Computed values

Within r2SCAN meta-GGA, NaCaAcCl6 in P3 is found to have a hole self-trapping energy of 1.01 eV and a depth of the self-trapped hole's level of 2.75 eV.
HfN on 2.2 nm HfO2 and 0.5 nm SiO2, oxygen plane with 1 C and 2 N, second plane with 2 O was studied in PBE, where its threshold voltage equals -0.0566 V, its log10 of the gate leakage equals -2.91 A/cm², its channel charge equals 13.5 10¹²/cm², its effective work function equals 4.14 eV and its work of separation equals 6.25 J/m².
the (Sr, As) defect pair in the Ga20In16N36 layer (d = 25 nm) was studied in drift-diffusion with HSE06 capture coefficients and radiative matrix elements, where its log10 of the internal quantum efficiency at 10 A/cm² equals -0.864 %.
orthorhombic TiNb5Ni2Si6 in No. 44 was studied in r2SCAN meta-GGA, where its density equals 6.36 g/cm³, its cohesive energy equals 6.00 eV/atom and its states at Fermi level equals 0.39 per eV per atom.